r2SCAN + T-matrix and Boltzmann transport gives As at the C position in 4H-carborundum (4H, hex. C site, net charge +1, 1E+20 defects/cc, excl. free-carrier scattering) (remark: this method missed its lab check on dopants that give free carriers; the defect's scattering is probably a little low) a mean phonon-defect scattering rate from the force-constant change alone (2 THz) of 0.040 ns⁻¹, a mean phonon-defect scattering rate from the force-constant change alone (3 THz) of 0.22 ns⁻¹, a mean phonon-defect scattering rate from the force-constant change alone (4 THz) of 0.76 ns⁻¹, a mean phonon-defect scattering rate from the force-constant change alone (6 THz) of 5.6 ns⁻¹, a mean phonon-defect scattering rate from the force-constant change alone (8 THz) of 66 ns⁻¹ and a mean phonon-defect scattering rate from the force-constant change alone (12 THz) of 57 ns⁻¹.